Calculated properties

Formula & Space group & Theory & Result \\
\hline
SrHfSbBi & R3m, No. 160 & PBEsol & cell length a 4.254 Å; c 22.80 Å; ρ 8.322 g cm⁻³; nearest-neighbor distance averaged over all atoms 3.014 Å; minimum atomic pair distance r_min 2.909 Å \\
MgZnO2 & Cm, No. 8 & PBEsol & cell length a 16.87 Å; unit-cell parameter b 3.268 Å; c 5.165 Å \\